DFT results

- InMnGaF6 in P312, #149, (0001) plane strained biaxially by -3%: DFT-PBEsol lowest Γ-point phonon frequency excluding acoustic modes (imaginary reported as negative) 52.49 1/cm